First-principles data

According to B3LYP-D4/C-PCM, the first transition state in the aqueous cleavage of the Si-P bond of Si(OH)3-PH2 (a cluster model of phosphorus-doped silicon) by F⁻ (3 further explicit waters, etchant at 1 mol/L, associative path; at this point: Si-F forms) has a Si-P distance (bond to the leaving group) of 2.264 Å, a magnitude of the imaginary frequency of 126 cm-1, a Si-F distance (forming bond) of 2.220 Å and an angle between the forming bond and the bond to the leaving group of 80 degrees.